Calculated properties

## In4AlGaN4Sb2 in P1, #1
r2SCAN+SOC results
remark: doubtful: it includes the strain energy of another functional's geometry
enthalpy of formation: -0.14 eV atom⁻¹

## Cd3HgTe4 in R3m
vdW-DF3-opt2 results
remark: doubtful: it includes the strain energy of another functional's geometry
enthalpy of formation: -0.30 eV atom⁻¹

## SrCaPtAl in R3m
mBEEF results
enthalpy of formation: -0.72 eV atom⁻¹

## TaIrZn in Imm2, #44
HSE06 hybrid DFT results
enthalpy of formation: -0.42 eV atom⁻¹

## Hg3ZnS3Te in R3m, #160
DFT-LDA results
remark: doubtful: it includes the strain energy of another functional's geometry
enthalpy of formation: -0.30 eV atom⁻¹

## Sc4As3Te in Cmmm, #65
DFT-LDA results
enthalpy of formation: -1.47 eV atom⁻¹

## In3GaSe4I4 in P1, #1
PET-OMat-S+D3(BJ) (machine-learned potential) results
enthalpy of formation: -0.65 eV atom⁻¹

## K2BaTa2O7 in I4/mmm
SCAN+rVV10 results
enthalpy of formation: -3.06 eV atom⁻¹

## Sn3Se4 in C2/m
r2SCAN+rVV10 results
remark: doubtful: it includes the strain energy of another functional's geometry
enthalpy of formation: -0.40 eV atom⁻¹

## TaAuAl in P-62m
HSE06 hybrid DFT results
remark: doubtful: it includes the strain energy of another functional's geometry
enthalpy of formation: -0.11 eV atom⁻¹

## In2H2O2SeS in Pm, #6
SevenNet-0 (machine-learned potential) results
enthalpy of formation: -0.99 eV atom⁻¹

## KCsMg2As2 in P4mm, #99
r2SCAN meta-GGA results
enthalpy of formation: -0.83 eV atom⁻¹

## Ba3Mg2Cu2Bi4 in P-3m1, #164
r2SCAN meta-GGA results
enthalpy of formation: -0.72 eV atom⁻¹

## MgTlSbCl6 in P312, #149
rVV10+SOC results
remark: doubtful: it relaxed to a cell whose proportions differ from the given one's by over 8%
enthalpy of formation: -1.40 eV atom⁻¹

## Al3B2As4Sb in R3m, #160
HSE06 hybrid DFT results
remark: doubtful: it includes the strain energy of another functional's geometry
enthalpy of formation: -0.06 eV atom⁻¹

## Cu2CoSnS4 in I-42m
r2SCAN meta-GGA results
remark: not the ground state
enthalpy of formation: -0.49 eV atom⁻¹

## Cs4Li4PoTe3 in I4mm
r2SCAN meta-GGA results
enthalpy of formation: -1.23 eV atom⁻¹

## Al2NP in Pmn21, #31
rMS-RPBEl results
enthalpy of formation: -0.71 eV atom⁻¹

## Ta2V2CN in P3m1, #156
WC results
enthalpy of formation: -0.76 eV atom⁻¹

## LiAgAl2Se3Te in P1, #1
r2SCAN meta-GGA results
enthalpy of formation: -0.91 eV atom⁻¹

## Co3In2Ge2 in Immm
HSE06 hybrid DFT results
enthalpy of formation: 0.24 eV atom⁻¹

## MgCu2SnSe4 in P-42m, #111
PET-OMat-S (machine-learned potential) results
enthalpy of formation: -0.51 eV atom⁻¹

## Ta4AuSiC2 in P-6m2, #187
HSE06 hybrid DFT results
enthalpy of formation: -0.58 eV atom⁻¹

## Ti2SnPtS8 in P3m1, #156
rVV10 results
enthalpy of formation: -0.94 eV atom⁻¹

## TiNbMoZn in P4mm, #99
MS0 results
enthalpy of formation: -0.17 eV atom⁻¹

## Pt3Rh in P-6m2, #187
DFT-LDA results
enthalpy of formation: 0.03 eV atom⁻¹

## Ta2NbOs3Rh6 in C2/m, #12
r2SCAN meta-GGA results
enthalpy of formation: -0.44 eV atom⁻¹

## BeZnSeTe in R3m, #160
r2SCAN+rVV10 results
enthalpy of formation: -0.59 eV atom⁻¹

## Bi6S2Se2Te5 in C2/m
r2SCAN meta-GGA results
remark: doubtful: it includes the strain energy of another functional's geometry
enthalpy of formation: -0.33 eV atom⁻¹

## CaPdN in P42/mmc, #131
r2SCAN meta-GGA results
enthalpy of formation: -0.63 eV atom⁻¹

## Sr2K2NiO2Te2 in I4/mmm, #139
HSE06 hybrid DFT results
remark: not the ground state
enthalpy of formation: -1.47 eV atom⁻¹

## MgAuO2 in C2/m, #12
r2SCAN meta-GGA results
enthalpy of formation: -1.29 eV atom⁻¹